crystal; symmetry; method; magnetic moment per atom [Bohr magnetons per atom]
SrCa2Cl6; P-31m, #162; r²SCAN+rVV10; 0.00